DFT results

r2SCAN+rVV10 gives CsScGeS4 (space group P21/m) a n(S 3p) per atom summed over filled states of 4.7 and an occupied S 3p band center relative to the valence band maximum of -2.18 eV.

r2SCAN gives CaLaNi2Sb2 (space group P63/mmc) a n(La 5d) per atom summed over filled states of 2.1, a DOS-weighted average of E − EF over occupied La 5d states of -2.32 eV, a n(La 4f) per atom summed over filled states of 0.2, a DOS-weighted average of E − EF over occupied La 4f states of -1.35 eV, a n(Ni 3d) per atom summed over filled states of 9.0 and a DOS-weighted average of E − EF over occupied Ni 3d states of -1.29 eV.